DFT results

formula & system & functional & defect formation energy [eV] \\
\hline
Mo$_5$Se$_8$Te$_2$ & Te$_{\mathrm{Se}}^{0}$ center (site 4 of 8) in a sheet, 30-atom supercell, referenced to the pure elements & r2SCAN & 0.71 \\